DFT results

orthorhombic strontium bismuth tantalate (space group Cmc21, orthorhombic), Zn at the Ta position | DFT (r2SCAN) (remark: this charge state isn't settled) | Zn site-projected magnetic moment inside the PAW augmentation sphere, defect charge +2: 0.01 μB | Zn site-projected magnetic moment inside the PAW augmentation sphere, defect charge 0: 0.00 μB